Calculated properties

Neutral boron in an interstitial position (Bᵢ) in La8 Sb3 Sn1 Te4 (R3̄m) (32-atom cell, chemical potentials of the pure elements) was studied in r2SCAN, where its formation energy E_f equals 2.22 eV.
Cd3 Mg2 S1 Te4 (112̄0) (R3m) (film thickness 4.5 Å) was studied in HSE06, where its computed bandgap energy equals 3.19 eV.
Al3 As2 P1 (I4̄m2) was studied in r2SCAN+D3(BJ), where its lowest photon energy hν with α ≥ 10 μm⁻¹ equals 3.542 eV, its optical reflectance for 589 nm light equals 26.30 %, its refractive index n (λ = 589 nm) equals 3.106, its imaginary part of the refractive index at 589 nm equals 0.000, its refractive index n (λ = 193 nm) equals 1.496 and its imaginary part of the refractive index at 193 nm equals 2.938.
Mn1 Ni1 S4 (C2/m) was studied in HSE06 (remark: doubtful: it includes the strain energy of another functional's geometry), where its E_form equals -0.38 eV per atom.
Au3 Pd2 Sn2 (010) (C2/m) (film thickness 7.0 Å) was studied in r2SCAN (remark: doubtful), where its density of states N(E) averaged over approximately E_F ± 0.2 eV equals 0.386 states/eV per atom.
Within HISS, Mg1 N5 Ti4 (001) (Immm) (film thickness 14.9 Å) is found to have a computed bandgap energy of 0.00 eV.
Within PBEsol, a (112̄0) slab of Cu1 K1 Te1 (approximately 11 Å thick, indexed in the unit cell of the ordered structure) is found to have an ionization potential of 3.92 eV.
Ce1 S8 Sn3 (Pm3̄m) was studied in PBEsol, where its mean atomic volume equals 22.1 Å³ per atom.
An iridium dopant on a palladium site (Ir_{Pd}) (6-fold site) in Pd2 Se3 Tl1 (P3̄m1) (1 out of 12) was studied in N12, where its energy of substitution equals 0.37 eV.
Within HSE06, a (001) slab of F2 Fe1 (thickness of about 10 Å, with substitution of the outermost F by Cl) is found to have a maximum local spin moment of 3.639 μB.
Au1 K1 Te2 (100) (P4/mbm) (film thickness 4.0 Å) was studied in r2SCAN, where its surface energy equals 0.17 J/m^2.
Within HSE06, a phosphorus dopant on an oxygen site (P_{O}) (4-fold site) in perovskite LaScO₃ (1 out of 24) is found to have a lattice parameter a of 5.764 Å, a b of 8.363 Å, a unit-cell parameter c of 5.699 Å, an avg. dopant–NN distance (4 neighbors) of 2.626 Å and a per-atom volume change ΔV/V_0 of 3.652 %.